{"formula": "orthorhombic Si1 Te6 Y3", "sg": "Cccm, No. 66", "xc": "r2SCAN meta-GGA", "crystallographic density Dx [g/cm³]": 5.07, "energy relative to competing phases [meV atom⁻¹]": 10, "cohesive energy [eV/atom]": 4.36}
{"formula": "Ca5Y2Ge2Si8", "sg": "Amm2", "xc": "r2SCAN meta-GGA", "crystallographic density Dx [g/cm³]": 3.40, "energy relative to competing phases [meV atom⁻¹]": 42, "cohesive energy [eV/atom]": 4.33, "N(EF) [per eV per atom]": 0.38}
{"formula": "Ni2RuSe6", "sg": "P21/c", "xc": "r2SCAN meta-GGA", "crystallographic density Dx [g/cm³]": 6.89, "energy relative to competing phases [meV atom⁻¹]": 13, "cohesive energy [eV/atom]": 3.80}
{"formula": "Na2VIO7", "sg": "P-1", "xc": "r²SCAN+U", "crystallographic density Dx [g/cm³]": 3.74, "energy relative to competing phases [meV atom⁻¹]": 32}